DFT results

We ran PBE+D3(BJ) on InGaS2 (P-6m2) (+2% biaxial strain in the (0001) plane) and found that its lattice parameter along the a axis is 3.808 Å, its unit-cell edge length c is 15.63 Å, its density is 4.209 g/cm^3, its average nearest-neighbor distance is 2.464 Å, its shortest In–neighbor distance in the first coordination shell is 2.515 Å and its largest In–ligand distance in the first coordination shell is 2.784 Å.